First-principles data

Within r2SCAN, calcium selenite (CaSeO3) in No. 161 is found to have a K0 of 72 GPa.

Hf2Ni3Cu4Cd2Zn in No. 36 was studied in r2SCAN+rVV10, where its K0 equals 160 GPa.

Within r2SCAN+U, BiWO4 in No. 14 is found to have a K0 of 97 GPa.

Ba2LaTi3H3O6 in No. 123 was studied in r2SCAN, where its K0 equals 129 GPa.

Within r2SCAN, Mg2Sn3O8 in No. 186 is found to have a K0 of 132 GPa.

Within r2SCAN, Ti2P in No. 62 is found to have a K0 of 162 GPa.

CaMg3Cd2Bi2Sb2 in P2/m was studied in r2SCAN, where its K0 equals 42 GPa.

Within r2SCAN, MnIrSi in No. 62 is found to have a K0 of 181 GPa.

Within r2SCAN+rVV10, Li4AsH in No. 36 is found to have a K0 of 35 GPa.

Within r2SCAN+rVV10, NaSrCd2GeBi in No. 156 is found to have a K0 of 42 GPa.

Nd2MgTiO6 in P21/c was studied in r2SCAN, where its K0 equals 167 GPa.

Experimentally, ZnSiO3 (high-pressure P21/c clinopyroxene) has a bulk modulus of 68 GPa (K0 of high-pressure phase). Within r2SCAN, zinc metasilicate (ZnSiO3) in No. 8 is found to have a K0 of 77 GPa.

Cd4O3Te in No. 215 was studied in r2SCAN, where its K0 equals 80 GPa.

copper metasilicate (CuSiO3) in No. 189 was studied in r2SCAN+U+rVV10, where its K0 equals 77 GPa.

Within r2SCAN, Ti5SiSb2 in No. 63 is found to have a K0 of 123 GPa.

FePTe in No. 14 was studied in r2SCAN, where its K0 equals 130 GPa.